Simulation summary

Compound & Symmetry & System & Theory & Remark & Result \\
\hline
the bcc Mo(110) / about 10 Å of melt-quenched Ta / bcc Mo(110) junction & - & the lowest in energy of 2 small samples, listed from the bottom up, close-packed rows parallel & r2SCAN + Landauer transport & this method missed its lab check on sharp joins of pure metals; a learned potential made the glass; the film has at least partly crystallized & RA product 1.38 fΩ m²; mean reflection coefficient for electrons 61.5 %; area-normalized Landauer conductance 0.4456 ×10¹⁵ S/m² \\
C$_{2}$H$_{5}$* dissociation into CH$_{3}$* and CH$_{2}$* on the Al/Rh-terminated RhAl(110) surface & - & - & optB88-vdW//rev-vdW-DF2 & not checked against measurements & energy of reaction with all species adsorbed separately 0.66 eV \\
bare tetragonal SrTiO3(001), TiO2-ended & - & etch step HF(g) → F (on 1 Ti) + H (on 1 O) (HF splitting its H-F bond, starting over Ti and O), 1.21 nm² cell & RPBE//r2SCAN+rVV10 & not checked against measurements & energy change from the separated reactants to the product -1.54 eV \\
hydroxylated α-Al$_{2}$O$_{3}$(0001) surface with 15.3 bridging OH groups per nm² & - & Cl atom (in Cl2Zr; bonded to Zr) of the adsorbed product of the step O-H* + O-ZrCl3* → (O)2ZrCl2* + HCl (earlier: ZrCl4 binds at O-H and loses Cl as HCl), coverage 0.73 per nm² & r2SCAN on r2SCAN+rVV10 geometries & the product may have lower forms & net Bader charge of the chlorine atom in the ground state -0.70 e; atoms-in-molecules (AIM) charge on Cl with the core vacancy present and its charge counted 0.06 e; ΔN$_{Bader}$ of the adsorbate (core-hole state minus ground state, overestimates charge transfer) 0.24 \\
amorphous indium gallium zinc oxide with an atomic ratio of In:Ga:Zn = 1:1:2 & - & Zn atom (bonded to 4 O at 1.83 to 2.30 Å), defect-free, quenched sample 6 & LAK on r2SCAN geometries & such values missed their lab check; a learned potential made the glass & QCC C_Q for Zn-67 42.8 MHz \\
CuAu-I GaAlAs$_{2}$ & - & Zn dopant on an Al site (Zn$_\text{Al}$), an ordered alloy & DD-RSH-CAM & may be too deep; this method missed its lab check & charge-state transition level (0/-) referenced to the VBM 0.31 eV; charge-state transition level (0/-) under the CBM 1.72 eV \\
amorphous indium gallium zinc oxide with an atomic ratio of In:Ga:Zn = 3:1:1 & - & In atom (with a share of the trapped electrons; neighbours O at 2.13, 2.18 and 2.34 Å; nearest metal Zn at 2.61 Å; 2.87 Å from the defect) at interstitial H (charge -1; as a hydroxyl; nearest metals In at 2.7 Å, In at 2.8 Å, In at 2.9 Å, Ga at 2.9 Å and Zn at 3.1 Å) & r2SCAN ΔSCF & not checked against measurements; a learned potential made the glass; it may ionize in a larger cell; metals trap two of the electrons, and in HSE06 such forms are almost never as stable as charge +1; includes a lasting rearrangement of the glass; without the cell's charged background, about 0.2 eV higher per unit of positive charge & In 3d core-level shift (CLS) from the mean In binding energy in the pristine film -0.62 eV \\
dissociative attachment of a free electron to TiH$_{3}$ (gas phase, products TiH$_{2}$⁻ and H) & - & - & PBE0-D3(BJ)//ωB97X-D3(BJ) & not checked against measurements; a ground state's spin is unsure & 0 K thermochemical threshold energy 1.75 eV \\
gaseous [BH2Et]2 & - & - & PBE0-D3(BJ) & - & electric dipole moment 0.00 D; HOMO energy, E$_{HOMO}$ -8.45 eV; calculated HOMO–LUMO gap 8.24 eV; zero-point correction 468.7 kJ/mol; molar entropy under standard conditions of pressure, 298 K 364 J/(mol K); wavenumber of the strongest IR-active mode in the harmonic approximation 1714 1/cm \\
Ru & P6$_{3}$/mmc & substitutional B dopant (B$_\text{Ru}$) & r²SCAN & not checked against measurements & formation energy relative to the most stable B site 1.01 eV \\
one adsorbed Ir atom at an A-type step (square microfacet) of Ir(111) with an alternating Ir–Ni step edge & - & - & transition-state theory on RPBE with PBEsol's prefactor & the same calculation in r2SCAN+rVV10 missed its lab check on barriers; the adatom is metastable, as it's lower once it enters or rearranges the surface; the added element's arrangement is assumed & terrace hopping rate per path at 25 °C 6000 s⁻¹; terrace hopping rate per path at 100 °C 340000 s⁻¹; terrace hopping rate per path at 250 °C 3.4e+07 s⁻¹; terrace hopping rate per path at 400 °C 4.3e+08 s⁻¹ \\
Mo deposition on a Mo(110) substrate by thermal ALD with sequential exposures to (η5-C5H5)2MoH2 and H$_{2}$ & - & doses: 10 Pa for 2 s then 100 Pa for 10 s, with 5 s purges & a mean-field microkinetic model on rev-vdW-DF2 (worse than guessing on published processes) & this model missed its lab check; the model has no sink for the precursor's carbon, so any that stays limits growth; no growth of Mo, with solid C favoured; that may be false, as this functional puts deposition too far uphill & net Mo atom uptake per ALD cycle at 100 °C 0.00 atoms/nm² \\
amorphous In-Ga oxide (In:Ga = 1:5) & - & O atom (bonded to 1 In and 2 Ga; 3.76 Å from the defect) at an O vacancy holding two H (charge +2; as one H on metal and a hydroxyl; the missing O was bonded to 3 Ga; nearest metals Ga at 2.0 Å, Ga at 2.2 Å, Ga at 2.6 Å, Ga at 3.2 Å and Ga at 3.4 Å) & r²SCAN & such values missed their lab check; a learned potential made the glass & C_Q(¹⁷O) 6.43 MHz; electric-field-gradient (EFG) asymmetry η 0.21 \\
SiH$_{3}$Cl on the silicon-terminated (021) surface of C49-phase TiSi$_{2}$ (lattice parameters a < c < b) & - & - & detailed balance with unit sticking on r2SCAN+rVV10//rev-vdW-DF2 & the same calculation in rev-vdW-DF2 missed its lab check on binding energies & log10 k$_{des}$(200 °C) in s⁻¹ 12.1; log10 k$_{des}$(300 °C) in s⁻¹ 12.7; log10 k$_{des}$(400 °C) in s⁻¹ 13.1 \\
fluorite CaF$_{2}$ & - & Y dopant on a Ca site (Y$_\text{Ca}$) & DD-RSH-CAM & a lower state may be missing; a further charge may be stable; this method missed its lab check & most positive thermodynamically stable charge state 1 e; minimum stable charge state -1 e \\
amorphous InGaZnO4 (cooled at 3 K/ps) & - & In atom (bonded to 5 O; 2.48 Å from the defect) at interstitial H (charge +1; as a hydroxyl; nearest metals Zn at 2.4 Å, Zn at 2.4 Å, In at 2.5 Å, Ga at 2.6 Å and Ga at 2.9 Å) & LAK on r2SCAN geometries & such values missed their lab check, which had only other elements; a learned potential made the glass; includes a lasting rearrangement of the glass & ¹¹⁵In quadrupolar coupling constant C_Q 228 MHz \\
Si0.5Ge0.5(100), with OH on each dimer's Si and H on its Ge, on alternate sides of the row & - & band of the bend of GeH bonded to two Ge and Si (mixed with the bend of GeH bonded to Ge and two Si; 2 modes per cell), 1.2 nm² cell & r2SCAN+rVV10 & one random arrangement of the alloy & lowest harmonic frequency in the band 552 1/cm; harmonic vibrational frequency of the band's highest mode 559 1/cm \\
Hf/C co-substituted B1-AlN (Hf on 8.33% of cation sites, C on 8.33% of anion sites) & - & stress-free, one quasi-random Al44Hf4C4N44 cell & r²SCAN & not checked against measurements & a-axis length 4.119 Å \\
SiCl$_{2}$/α-cristobalite SiO$_{2}$(101), surface groups: 2.4 OSiMe3 nm⁻² + 2.4 OH nm⁻² & - & coverage 0.61 per nm², intact & RPBE-D3//r2SCAN+rVV10 & not checked against measurements; distant slab atoms move, so it may depend on the cell's size; one of several forms of this termination; at best metastable, as a reacted form is lower in r2SCAN+rVV10 & E$_{ad}$ (negative values indicate attraction to the surface) -0.52 eV \\
H adsorbed on free-standing single-layer GaSe & - & - & rev-vdW-DF2 & the same atoms are lower as another defect; such values missed their lab check & charge-state transition level (+/-) referenced to the VBM 1.31 eV; charge-state transition level (+/-) under the CBM 0.55 eV; vacuum-aligned ε(+1/-1) -4.70 eV \\
S substituting for Al at the coincidence interface of Al-terminated θ-CuAl2(001) with Ti(0001) & - & one solute atom per 1.08 nm², matched at 3:15 surface cells, rotated by 15°, Ti strained by 0.1% and -3.6% & RPBE & the same calculation in r2SCAN missed its lab check; an idealized interface, with no sites tried inside the Ti; the partner has distorted; a lower, rearranged form isn't counted; the interface was relaxed in a higher electronic state; the conductor would break within itself first & Rice-Wang ΔW$_{sep}$ per solute, solute retained on the cleaved CuAl$_{2}$ surface (< 0 embrittling) -0.23 eV \\
gas-phase reaction NiCp(allyl) → NiCp + allyl & - & - & a collision-limit estimate on ωB97M(2)//PBE0-D3(BJ) & not checked against measurements; far from the other functionals & maximum possible log10 k∞ at 200 °C, k∞ in s⁻¹ -25.4; maximum possible log10 k∞ at 300 °C, k∞ in s⁻¹ -17.5; maximum possible log10 k∞ at 400 °C, k∞ in s⁻¹ -11.9 \\
[RuF2(H2O)4]⁺ cation in water & - & octahedral, S = 1/2 & ωB97M-V/SMD//B3LYP-D4 with no outer waters & - & Wiberg bond order of the Ru–F bond 0.52; Ru–O$_{w}$ Wiberg bond index (min) 0.32; greatest Ru–O$_{w}$ Wiberg index among the water ligands 0.33 \\
monoclinic ZrO$_{2}$ & P2$_{1}$/c & Ge dopant on a Zr site complexed with an O-site vacancy (Ge$_\text{Zr}$–V$_\text{O}$), charge +2, on the O site with 3 Zr at 2.05 to 2.16 Å, atom: O with 1 Ge at 1.85 Å and 3 Zr at 2.19 to 2.71 Å, 1.8 Å from the defect & r²SCAN & - & net Bader charge on O in the ground state -1.35 e; Δq$_{Bader}$(O) relative to the pristine bulk 0.01 e \\
gaseous SnClI & - & name: chloroiodotin & r2SCAN-D4//ωB97X-D3(BJ) & not checked against measurements; probably a little low, as the bonds to iodine come out too short & E(neutral) − E(anion) with both at the neutral equilibrium geometry 1.54 eV; anion VDE 1.85 eV \\
Si–Cl hydrolysis of SiCl$_{2}$(OH)-Cl (aqueous, HF-assisted) & - & 3 further explicit waters, etchant at 1 mol/L, associative path & LC-ωPBE-D3(BJ)/SMD//B3LYP-D4 & this method missed its lab check & G$_{rel}$ of the product complex (25 °C, reference: infinitely separated reactants) -13.2 kJ/mol \\
HfSiO4 & I41/amd & Al migration by the interstitial mechanism, path: the lowest for long-range travel along one line, charge +3 & GGA-PBEsol & not checked against measurements & lowest principal value of the elastic dipole difference, saddle point minus orientation-averaged ground state (positive = expansive) 0.0 eV; intermediate principal value of the saddle-point elastic dipole tensor relative to the orientation-averaged ground state (positive = expansive) 3.9 eV; largest principal value of the saddle-point elastic dipole tensor relative to the orientationally averaged ground-state dipole tensor (positive for lattice expansion) 4.6 eV \\
Rh & Fm-3m & unsupported 1.76-nm-thick nanosheet with (111) faces, made, 8 atomic layers, with 8 F atoms/nm² adsorbed in an ordered layer on the top face, 300 K, current along [10-1] & RPBE on rescaled r2SCAN geometries & not checked against measurements & ballistic conductance per width G/W at -0.2 eV relative to the Fermi level 36.9 G₀/nm; ballistic conductance per width G/W at -0.1 eV relative to the Fermi level 36.0 G₀/nm; ballistic conductance per width G/W at +0.1 eV relative to the Fermi level 33.1 G₀/nm; ballistic conductance per width G/W at +0.2 eV relative to the Fermi level 32.9 G₀/nm \\
clean GaN(10-10) surface & - & reacted acetic acid (split into C2H3O2 (on Ga) and H (on N)), coverage 1.01 per nm² & r2SCAN on r2SCAN+rVV10 geometries & other products may be lower & E$_{vac}$(with adsorbate) − E$_{vac}$(without adsorbate) -0.68 eV \\
hexagonal wurtzite AlN(0001) slab between the N-terminated (111) surfaces of two VN electrodes shorted together & - & 8 cation planes thick, rock-salt VN strained to fit the film, abrupt single-domain model, planes counted from the interface that the polarization points away from & r2SCAN+rVV10 & not checked against measurements; the electrode is strained by up to 5.6%; an electrode reconstructed & N(E$_{F}$) in cation plane 7 0.0043 per eV per cation; N(E$_{F}$) in cation plane 8 0.012 per eV per cation \\
threefold-coordinated Si atom with one dangling bond and three C neighbours, near the interface between SiO$_{2}$ and 4H-SiC(11-20) & - & 0.8 Å into the 4H-SiC from interface 2, total charge 0, reaction: Si• + H2 → Si-H + H & RPBE & one path at one site in one model; the H2 is bound to the site; the same calculation in HSE06 missed its lab check & energy of the reaction-path starting point relative to the neutral dangling bond and H$_{2}$ at infinite separation 1.46 eV; E$_{TS}$ relative to neutral DB + H$_{2}$(g) 1.59 eV; relative energy of the final state (zero: separated neutral dangling bond and H$_{2}$ gas molecule) 1.56 eV; ΔE(∞), reactants and products each at infinite separation 1.16 eV \\
SiH$_{2}$Cl$_{2}$(ads) → SiH$_{2}$Cl(ads) + Cl(ads) on CoSi(100) with mixed Co/Si termination & - & - & optB88-vdW//rev-vdW-DF2 & the same calculation in rev-vdW-DF2 missed its lab check; it probably has a faster way to split & activation energy (E$_{a}$) relative to the adsorbed reactant state 0.41 eV; transition-state level on the energy profile, with the gas-phase reactant as zero -1.19 eV \\